First-principles data

When ZrSn3S8 [C2/m] (-0.5% uniaxial strain along [010]) is calculated with PBE+D3(BJ), the longest distance from S to its first shell of neighbours is 2.630 Å and the mean transverse strain is 0.128 %.
We ran rev-vdW-DF2 on SnCdSSe [Pm] ((001) biaxial strain, ε = -3%) and found that its longest distance from S to its first shell of neighbours is 3.119 Å and its strain normal to the (001) plane is 1.420 %.
We ran r²SCAN+D3(BJ) on CuC$_{5}$N$_{3}$H$_{4}$S [P2$_{1}$] (at 4 gigapascals) and found that its longest distance from S to its first shell of neighbours is 1.625 Å and its change in volume is -12.68 %.
When Mg$_{2}$Sn$_{2}$STe$_{3}$ [Pmmm] is calculated with DFT (PBEsol), the longest distance from S to its first shell of neighbours is 3.040 Å.
When Sb$_{4}$S$_{4}$BrI$_{3}$ [Pm] (uniaxial strain ∥ [001]: +0.5%) is calculated with PBE+D3(BJ), the longest distance from S to its first shell of neighbours is 2.687 Å and the mean transverse strain is -0.116 %.
When SnWS$_{2}$Se$_{2}$ [P2/m] (at 4 gigapascals) is calculated with rev-vdW-DF2, the longest distance from S to its first shell of neighbours is 2.661 Å and the change in volume is -8.231 %.
When LiScSTe [Pmm2] is calculated with DFT (PBEsol), the longest distance from S to its first shell of neighbours is 2.489 Å.
When ZrS2 [P21/c] (+1.6% biaxial strain in the (010) plane) is calculated with DFT (PBEsol), the longest distance from S to its first shell of neighbours is 2.668 Å and the strain normal to the (010) plane is -1.232 %.
When Pt$_{3}$S$_{2}$Se$_{4}$ [C2/m] (uniaxial strain ∥ [010]: -0.8%) is calculated with rev-vdW-DF2, the longest distance from S to its first shell of neighbours is 2.421 Å and the mean transverse strain is 0.406 %.
When W$_{3}$MoS$_{4}$Se$_{4}$ [Pmm2] (at 1 gigapascals) is calculated with rev-vdW-DF2, the longest distance from S to its first shell of neighbours is 2.430 Å and the change in volume is -2.106 %.
When BaCoSO [Cmcm] (uniaxial strain ∥ [010]: +0.75%) is calculated with DFT (PBEsol), the longest distance from S to its first shell of neighbours is 2.263 Å and the mean transverse strain is -0.254 %.
When Ge$_{8}$SSe$_{3}$Te$_{4}$ [Pm] (uniaxial strain ∥ [010]: +1.6%) is calculated with rev-vdW-DF2, the longest distance from S to its first shell of neighbours is 2.577 Å and the mean transverse strain is -0.579 %.
We ran DFT (PBEsol) on Cd$_{3}$Zn$_{3}$STe$_{5}$ [Cm] ((001) biaxial strain, ε = -1%) and found that its longest distance from S to its first shell of neighbours is 2.543 Å and its strain normal to the (001) plane is 0.697 %.
We ran PBE+D3(BJ) on Mo4SSe7 [Cm] (at 1 GPa) and found that its longest distance from S to its first shell of neighbours is 2.406 Å and its change in volume is -1.875 %.
When Sn$_{2}$SSe [Pmm2] (uniaxial strain ∥ [010]: -1.5%) is calculated with DFT (PBEsol), the longest distance from S to its first shell of neighbours is 3.086 Å and the mean transverse strain is 0.120 %.
When paraelectric SnPS$_{3}$ ((001) biaxial strain, ε = +0.75%) is calculated with DFT (PBE), the longest distance from S to its first shell of neighbours is 2.054 Å and the strain normal to the (001) plane is -0.743 %.
When Ti2Sn3S10 [C2/m] (+0.75% uniaxial strain along [010]) is calculated with PBE+D3(BJ), the longest distance from S to its first shell of neighbours is 2.626 Å and the mean transverse strain is -0.200 %.
When W$_{2}$Mo$_{2}$S$_{7}$Se [Cm] ((100) biaxial strain, ε = -1.2%) is calculated with PBE+D3(BJ), the longest distance from S to its first shell of neighbours is 2.404 Å and the strain normal to the (100) plane is 0.427 %.
We ran DFT (PBE) on BiInS$_{2}$Te [Imm2] and found that its longest distance from S to its first shell of neighbours is 2.733 Å.
When LiNbSO [Pmm2] (-0.8% uniaxial strain along [100]) is calculated with DFT (PBE), the longest distance from S to its first shell of neighbours is 2.399 Å and the mean transverse strain is 0.178 %.
We ran DFT (PBEsol) on Zn$_{6}$S$_{2}$Se$_{3}$Te [Cm] (uniaxial strain ∥ [010]: -1.2%) and found that its longest distance from S to its first shell of neighbours is 2.353 Å and its mean transverse strain is 0.354 %.
When WMo$_{3}$S$_{8}$ [Imm2] (uniaxial strain ∥ [100]: +1.5%) is calculated with PBE+D3(BJ), the longest distance from S to its first shell of neighbours is 2.412 Å and the mean transverse strain is -0.271 %.
We ran rev-vdW-DF2 on orthorhombic PdS2 [Pbca] (-1% biaxial strain in the (001) plane) and found that its longest distance from S to its first shell of neighbours is 2.340 Å and its strain normal to the (001) plane is 2.360 %.
We ran r²SCAN+D3(BJ) on NbWS$_{4}$ [Cm] ((100) biaxial strain, ε = +1%) and found that its longest distance from S to its first shell of neighbours is 2.483 Å and its strain normal to the (100) plane is -0.285 %.